compound & space group & case & method & remark & result \\
\hline
NbW3S7Se & Cm & - & rev-vdW-DF2 & - & mean density of states in a window of roughly ±0.4 eV centred on E$_F$ 0.287 states/eV per atom \\
Zr5S4 & I4/m & - & DFT-r2SCAN & doubtful: the average over energy may be far from the value at the Fermi level itself, and can even change the other way & mean density of states in a window of roughly ±0.4 eV centred on E$_F$ 0.627 states/eV per atom \\
tetragonal TiSiO$_4$ (titanium orthosilicate) & P$\bar{4}$2$_1$m, No. 113 & (1 0 0)-oriented surface, 10.9 Å film & r2SCAN+D3(BJ)-ATM & - & theoretical energy gap 2.27 eV \\
orthorhombic Sc$_2$ZnN & Cmcm, No. 63 & (0 0 1)-oriented surface, 6.6 Å film & HISS & - & work function φ 3.40 eV \\
VS2 & Cmcm & - & HSE06+D3(BJ) & - & net magnetic moment μ 0.33 μB/atom \\
monoclinic Ge$_3$As$_2$P & C2/m, No. 12 & neutral O interstitial defect (O$_\text{i}$), 36-atom cell, from the pure elements & DFT-r2SCAN & doubtful: it includes the strain energy of another functional's geometry & energy of formation -1.90 eV \\
InGa3Al2As6 & P1 & neutral Al vacancy, 36-atom cell, from the pure elements & DFT-r2SCAN & - & energy of formation 4.36 eV \\
TiAu2 & I4/mmm & (101) surface, 9.5 Å film & HISS & doubtful & work function φ 4.71 eV \\
Sn4S5 & I4/m & (001) surface, 5.5 Å film & DFT-PBEsol & - & specific surface energy 0.20 J/m² \\
monoclinic Sc$_6$N$_5$ & C2/m, No. 12 & (1 1 0)-oriented surface, 4.5 Å film & DFT-HSE06 & doubtful: it includes the strain energy of another functional's geometry & specific surface energy 2.20 J/m² \\
monoclinic Sc$_{15}$SnO$_{24}$ & C2, No. 5 & - & optB88-vdW & - & largest local magnetic moment (spin contribution) 0.330 μ_B \\
orthorhombic Ba$_2$PdCu$_3$Sb$_4$ & C222, No. 21 & - & HSEsol & doubtful & mean density of states in a window of roughly ±0.4 eV centred on E$_F$ 0.309 states/eV per atom \\